formula  space group  experiment  method  remark  result
BiGeSbTe4  I-4m2  BiGeSbTe4 (trigonal, R-3m): band gap = 0.2 eV  SCAN  -  computed band gap 0.0 eV
AgBiSbI  R3m  -  PBE+D3(BJ)  without LO-TO splitting  highest zone-center phonon 151 cm-1